Calculated properties

HISS run on interstitial carbon close to the interface of nitridated SiO2 on the polar faces of 4H-SiC, 0.6 Å into the amorphous SiO2 from interface 2, the C face, (000-1), of 4H-SiC against nitrided SiO2, bonded to 1 C + 1 O at charge +2, bonded to 1 C + 1 O + 1 Si at charge -2 (remark: one site in one model; includes a wider rearrangement of the stack; the defect moves or rebonds away from this site; the same calculation in HSE06 missed its lab check) finished: (0/-1) charge transition level above the VBM of 4H-SiC = 3.50 eV
DFT-r2SCAN run on extra carbon atom in an interstitial position near the Al2O3/SiC(0001) boundary (4H polytype), 2.8 Å into the amorphous Al2O3 from interface 1, the Si face, (0001), of 4H-SiC against Al2O3, bonded to 1 Al + 2 O at charge +2, bonded to 2 Al + 1 H + 1 O at charge -2 (remark: one site in one model; the glass itself may hold the carrier; its rebonding leaves an atom further out short of a bond; the defect moves or rebonds away from this site; the same calculation in HSE06 missed its lab check) finished: (-1/-2) charge transition level above the VBM of 4H-SiC = 2.44 eV